Calculated properties

Compound	Space group	Functional	Magnetic moment [μB/atom]
Nb-Cr-Fe compound Nb<sub>4</sub>CrFe<sub>3</sub>	P4/mmm, #123	r2SCAN-L	0.30